Calculations on Zn(C2H5)2* → Zn(C2H5)* + C2H5* on Mo(110) precovered with 5.3 I atoms/nm² (surface cell area 1.12 nm²) with harmonic transition-state theory on RPBE//rev-vdW-DF2 (remark: may be too fast, as any rise to the separated fragments isn't counted) yield a decadic logarithm of the reactive sticking coefficient at 300 °C in the absence of blocking by the layer of -14.4. Calculations on the elementary step CH3CH(CH3)OH* ⟶ CH3CH(CH2)OH* + H* on a Ru(0001) surface precovered with 2,3-dimethylbutadiene at 1.3 nm⁻² (1.59 nm² cell, dmbd: 2,3-dimethylbutadiene) with harmonic transition-state theory on r2SCAN+rVV10//rev-vdW-DF2 (remark: the same calculation in rev-vdW-DF2 missed its lab check on clean surfaces' barriers; any barrier to entering the layer is left out; may be too fast, as any rise to the separated fragments isn't counted) yield a decadic logarithm of the reactive sticking coefficient at 300 °C in the absence of blocking by the layer of -1.5. Calculations on the decomposition of surface-bound CH3CH2OH to surface-bound CH2CH2OH and H on Rh(111) with 3.0 coadsorbed PF3 per nm² (surface cell area 1.01 nm²) with harmonic transition-state theory on r2SCAN+rVV10//rev-vdW-DF2 (remark: the same calculation in rev-vdW-DF2 missed its lab check on clean surfaces' barriers; any barrier to entering the layer is left out; the slab's lower magnetic state isn't used) yield a decadic logarithm of the reactive sticking coefficient at 300 °C in the absence of blocking by the layer of -0.2. With harmonic transition-state theory on RPBE//rev-vdW-DF2, we obtain for the reaction Ir(C2H4)2(Cp)* → Ir(C2H4)2* + (Cp)* on Ir(211) precovered with 7.7 O per nm² (surface cell area 1.82 nm²) (remark: the barrier may be too high, as the path starts above the reactants' lowest state; a lower path may have been missed; any barrier to entering the layer is left out; DFT didn't follow the whole path; may be too fast, as any rise to the separated fragments isn't counted) a decadic logarithm of the reactive sticking coefficient at 300 °C in the absence of blocking by the layer of -20.2.